Simulation summary

When Fr2ZnH4 (I4/mmm) is calculated with SOGGA, the Voigt–Reuss–Hill shear modulus is 14.82 GPa, the aggregate Young's modulus Y (VRH) is 34.62 GPa, the c11 is 40.58 GPa, the c12 is 11.43 GPa and the c13 is 7.38 GPa.

When ZrPbTe (P4/nmm) is calculated with PET-OMAD-S (machine-learned potential), the Voigt–Reuss–Hill shear modulus is 42.66 GPa, the aggregate Young's modulus Y (VRH) is 109.5 GPa, the c11 is 126.4 GPa, the c12 is 84.76 GPa, the c13 is 43.40 GPa and the c33 is 160.3 GPa.

We ran PET-MAD-S 1.6 (machine-learned potential) on Sr2PtAl (Amm2) and found that its Voigt–Reuss–Hill shear modulus is 11.77 GPa, its aggregate Young's modulus Y (VRH) is 32.12 GPa, its Voigt-Reuss-Hill Poisson ratio ν_VRH is 0.364, its longitudinal wave velocity of the polycrystalline aggregate is 3.136 km/s, its transverse sound velocity vt of the polycrystalline aggregate is 1.450 km/s and its Debye characteristic temperature from elastic data is 157.4 K.

When Hf2AlC (R3m) is calculated with PET-OMAD-S (machine-learned potential), the Voigt–Reuss–Hill shear modulus is 82.92 GPa, the aggregate Young's modulus Y (VRH) is 203.8 GPa, the c11 is 244.8 GPa, the c12 is 71.94 GPa, the c13 is 66.70 GPa and the c33 is 229.4 GPa.

When NaGeP (R3m) is calculated with PET-OMat-S (machine-learned potential), the Voigt–Reuss–Hill shear modulus is 24.64 GPa, the aggregate Young's modulus Y (VRH) is 60.74 GPa, the c11 is 96.21 GPa, the c12 is 17.60 GPa, the c13 is 15.77 GPa and the c33 is 58.84 GPa.

When MgAg2SiSe4 (I-42m) is calculated with DFT (PBEsol), the Voigt–Reuss–Hill shear modulus is 14.74 GPa, the aggregate Young's modulus Y (VRH) is 40.70 GPa, the c11 is 69.16 GPa, the c12 is 51.25 GPa and the c13 is 49.73 GPa.

We ran Stillinger-Weber (force field) on Zn7S2Se2Te3 (R3m) and found that its Voigt–Reuss–Hill shear modulus is 35.36 GPa, its aggregate Young's modulus Y (VRH) is 93.66 GPa, its c11 is 160.3 GPa, its c12 is 76.35 GPa, its c13 is 54.81 GPa and its c33 is 120.9 GPa.

When LaInAlGe2 (P3m1) is calculated with PET-OMAD-S (machine-learned potential), the Voigt–Reuss–Hill shear modulus is 26.44 GPa, the aggregate Young's modulus Y (VRH) is 69.56 GPa, the c11 is 92.39 GPa, the c12 is 46.32 GPa, the c13 is 48.16 GPa and the c33 is 96.10 GPa.

We ran PET-OMat-S (machine-learned potential) on AgGaSn (Fmmm) and found that its Voigt–Reuss–Hill shear modulus is 7.21 GPa, its aggregate Young's modulus Y (VRH) is 20.70 GPa, its Voigt-Reuss-Hill Poisson ratio ν_VRH is 0.435, its longitudinal wave velocity of the polycrystalline aggregate is 2.890 km/s, its transverse sound velocity vt of the polycrystalline aggregate is 0.977 km/s and its Debye characteristic temperature from elastic data is 118.6 K.

We ran PET-OMat-S (machine-learned potential) on Rb2K2CdBi2 (R-3m) and found that its Voigt–Reuss–Hill shear modulus is 5.54 GPa, its aggregate Young's modulus Y (VRH) is 13.98 GPa, its c11 is 18.40 GPa, its c12 is 5.75 GPa, its c13 is 4.04 GPa and its c33 is 23.72 GPa.

We ran SevenNet-l3i5+D3(BJ) (machine-learned potential) on Rb2CaCdF6 (Fm-3m) and found that its Voigt–Reuss–Hill shear modulus is 26.02 GPa, its aggregate Young's modulus Y (VRH) is 66.99 GPa, its c11 is 106.0 GPa, its c12 is 25.76 GPa, its c44 is 19.33 GPa and its Voigt-Reuss-Hill Poisson ratio ν_VRH is 0.287.

When Li6AsBi (P-6m2) is calculated with PET-OMat-S (machine-learned potential), the Voigt–Reuss–Hill shear modulus is 23.85 GPa, the aggregate Young's modulus Y (VRH) is 56.02 GPa, the c11 is 69.90 GPa, the c12 is 18.23 GPa, the c13 is 0.16 GPa and the c33 is 81.56 GPa.